Crystal; Case; Theory; Remark; d_O-Si [Å]; Bond length between surface O and adsorbate Si [Å]
α-cristobalite SiO2 (101) with silanol number α_OH = 4.9 nm⁻² (single silanols); "surface O atom (bonded to Si, and to Si of the adsorbate; level with the adsorbate-free surface's top heavy atom) beside the adsorbed product of the step O-H* + SiH2(NEt2)2 → O-SiH2(NEt2)* + HNEt2, adsorbed at an areal density of 0.61/nm²"; r2SCAN+rVV10; the product may have lower forms; 1.61; 1.63